First-principles data

a free-standing (110) film of 6 cation layers cut from tetragonal (P42/nmc) Hf0.5Zr0.5O2, indexed on a 3.6 × 3.6 × 5.2 Å cell, Hf and Zr in alternate planes, with 2 H2O taken up on each face per 26 Å² cell; r²SCAN+rVV10 (remark: not checked against measurements; the bare film is only metastable; it may have no barrier to the lower form; sensitive to the arrangement of H; only metastable); change in ionization potential relative to the bare film (from the bulk VBM, averaged over both surfaces): -2.12 eV